DFT results

Sc₂OSeF₂ [R3̄m], keeping the Lu₂OSeF₂ lattice | HSE06 | theoretical direct gap Eg,dir: 2.676 eV
Mg₃Cd₅S₅Te₃ [P3m1] | TASK | theoretical Eg: 1.28 eV
GaAlBAs₃ [P3m1], ε_biax = -3% in the (0001) plane | r2SCAN | theoretical Eg: 0.72 eV
Ti₄S₅Te₃ [P3m1], keeping the Sn₄S₅Te₃ lattice | rVV10 (remark: without LO-TO splitting) | highest-frequency Γ mode without LO–TO splitting: 281 cm⁻¹
WZr₄TiN₆ [P4mm], keeping the HfZr₄TiN₆ lattice | AM05 | near-Fermi-level density of states (DOS, window half-width ≈ 0.4 eV): 0.453 states/eV per atom
ScMo₅ [C2/m], ε_biax = -0.75% in the (001) plane | r2SCAN | near-Fermi-level density of states (DOS, window half-width ≈ 0.2 eV): 0.657 states/eV per atom | energy difference ΔE with respect to the unstrained lattice: 2.338 meV per atom | direction-averaged in-plane stress σip (positive for tension): -3.062 GPa
LiRuIn₂ [Fm3̄m] | PBEsol | theoretical Eg: 0.00 eV
Cd₃ZnSe₄ [P4̄m2] | BLYP | CBM effective mass: 0.05 mₑ